Computed values

amorphous La2O3, interstitial Co, mean over sites by hybrid DFT (HSE06) (remark: this method missed its lab check; a learned potential made the glass) → +4 → +3 charge transition level above the valence band top, atoms fixed in the relaxed structure of charge state +4 1.64 eV, +4 → +3 charge transition level below the conduction band bottom, atoms fixed in the relaxed structure of charge state +4 3.13 eV, +3 → +2 charge transition level above the valence band top, atoms fixed in the relaxed structure of charge state +3 2.62 eV, +3 → +2 charge transition level below the conduction band bottom, atoms fixed in the relaxed structure of charge state +3 2.15 eV, +2 → +3 charge transition level above the valence band top, atoms fixed in the relaxed structure of charge state +2 0.24 eV, +2 → +3 charge transition level below the conduction band bottom, atoms fixed in the relaxed structure of charge state +2 4.53 eV
amorphous TaO (atomic ratio Ta:O = 28.6:71.4), nitrogen interstitial (Nᵢ), site-averaged by hybrid DFT (HSE06) (remark: this method missed its lab check; a learned potential made the glass) → +1 → 0 charge transition level above the valence band top, atoms fixed in the relaxed structure of charge state +1 4.30 eV, +1 → 0 charge transition level below the conduction band bottom, atoms fixed in the relaxed structure of charge state +1 0.59 eV, 0 → +1 charge transition level above the valence band top, atoms fixed in the relaxed structure of charge state 0 0.63 eV, 0 → +1 charge transition level below the conduction band bottom, atoms fixed in the relaxed structure of charge state 0 4.26 eV, 0 → -1 charge transition level above the valence band top, atoms fixed in the relaxed structure of charge state 0 4.42 eV, 0 → -1 charge transition level below the conduction band bottom, atoms fixed in the relaxed structure of charge state 0 0.47 eV
amorphous SiBZnOx (Si:B:Zn = 63:25:12) by r2SCAN+rVV10 (remark: a learned potential made the glass; the cells have voids) → mass per unit volume 2.40 g/cm³
amorphous AlTaOx (Al:Ta = 95:5) by r2SCAN with HSE06's shift (remark: a learned potential made the glass) → calculated Tauc bandgap Eg 5.401 eV, refractive index at 633 nm 1.703